intermetallic IrPtAl2 [P4/mmm] was studied in vdW-DF (remark: doubtful: it includes the strain energy of another functional's geometry), where its energy of formation equals -0.91 eV per atom.
Within PBE, intermetallic K4NiBi2 [C222_1] is found to have an energy of formation of -0.17 eV per atom.
WZrS3Se [P3m1] was studied in PET-OMAD-S (machine-learned potential) (remark: doubtful: it includes the strain energy of another functional's geometry), where its energy of formation equals -0.96 eV per atom.
intermetallic MgPd2Sn2 [P4/nmm] was studied in r2SCAN (remark: doubtful: it includes the strain energy of another functional's geometry), where its energy of formation equals -0.30 eV per atom.
Within PBEsol, BaPbHf2O6 [Amm2] is found to have an energy of formation of -3.10 eV per atom.
Cu2HgSnS4 [I-42m] was studied in MACE-MPA-0 (machine-learned potential), where its energy of formation equals -0.30 eV per atom.
LaRh3Si2 (lanthanum rhodium silicide) [P6/mmm] was studied in vdW-DF, where its energy of formation equals -0.91 eV per atom.
ordered Ta0.2Nb0.8C [R-3m] was studied in r2SCAN (remark: doubtful: it includes the strain energy of another functional's geometry), where its energy of formation equals -0.71 eV per atom.
Within revTPSS, Fe4GeSi3 [R3] (remark: doubtful: it includes the strain energy of another functional's geometry) is found to have an energy of formation of -0.51 eV per atom.
Within LAK, V2H (vanadium hydride) [C222] (remark: doubtful: it includes the strain energy of another functional's geometry) is found to have an energy of formation of -0.18 eV per atom.
intermetallic AuAgGa4 [Pmn2_1] was studied in PBE (remark: doubtful: it includes the strain energy of another functional's geometry), where its energy of formation equals -0.05 eV per atom.
WMoO5 (tungsten molybdenum oxide) [I4mm] was studied in PBEsol, where its energy of formation equals -1.92 eV per atom.
Within SevenNet-l3i5 (machine-learned potential), La2YScO6 (lanthanum yttrium scandium oxide) [P3m1] is found to have an energy of formation of -3.36 eV per atom.
Experimentally, SiC (3C, F-43m) has a formation enthalpy of -62.7 kJ/mol (298 K). Within PW91, SiC [P3m1] (remark: doubtful: it includes the strain energy of another functional's geometry) is found to have an energy of formation of 0.52 eV per atom.
HgZnSeTe [P3m1] was studied in r2SCAN, where its energy of formation equals -0.43 eV per atom.
Within WC, HfSnO4 (hafnium tin oxide) [P4/mmm] is found to have an energy of formation of -2.45 eV per atom.
intermetallic Sm6Co2Sn [Immm] was studied in PBE, where its energy of formation equals -0.27 eV per atom.
Within PW91, Au2PtSnO4 (gold platinum tin oxide) [P-3m1] (remark: doubtful: it includes the strain energy of another functional's geometry) is found to have an energy of formation of -0.44 eV per atom.
intermetallic Ti2CoCu [P4/mmm] was studied in PBEsol, where its energy of formation equals -0.22 eV per atom.
InYO3 [P3m1] was studied in PBEsol, where its energy of formation equals -2.57 eV per atom.
Within r2SCAN, A15 Zr3Sn (remark: doubtful: it includes the strain energy of another functional's geometry) is found to have an energy of formation of -0.40 eV per atom.
Within PET-MAD-S 1.6 (machine-learned potential), B5N2P3 [Imm2] is found to have an energy of formation of -0.41 eV per atom.
Within LAK, ordered In0.8Al0.2As [Cm] (remark: doubtful: it includes the strain energy of another functional's geometry) is found to have an energy of formation of -0.46 eV per atom.
CdZnSeTe [P3m1] was studied in PBEsol, where its energy of formation equals -0.49 eV per atom.